| Formula | System | Method | Remark | log10 θeq of the intact molecule at 250 °C, neglecting reactions |
|---|---|---|---|---|
| a-HfO2 slab with 6.7 surface OH per nm² | GaCl3 adsorbed on a full inhibitor layer of (dimethylamino)trimethylsilane (bound by SiMe3(NMe2) + H* → SiC3H9* + C2H7N; 2.5 per nm²), less one molecule per cell,, at a gas pressure of 10 Pa, in a 1.19 nm² simulation cell | transition-state theory on ωB97M-V//r2SCAN+rVV10 | not checked against measurements; one patch of a glass that a learned potential made; with estimated vibrations | 0.0 |